DFT results

Within r2SCAN meta-GGA, the Mn_Hf defect in monoclinic HfO2 [P21/c, no. 14] (total spin moment of 4 μB in the +1 charge state and 3 μB in the 0 charge state) (remark: the spin is unsure; one charge would lose its carrier to a band; such values missed their lab check) is found to have an effective harmonic phonon energy of the q = +1 potential energy curve in the +1/0 configuration coordinate diagram of 24 meV, a structural relaxation energy of the q = 0 state from the atomic positions of the q = +1 state of 0.89 eV, a mean number of phonons emitted (Huang–Rhys factor) on relaxing in charge state 0 from the charge +1 geometry of 22, an effective harmonic phonon energy of the q = 0 potential energy curve in the +1/0 configuration coordinate diagram of 32 meV and an emission linewidth at 0 K for electron capture by the +1 charge state of 0.52 eV.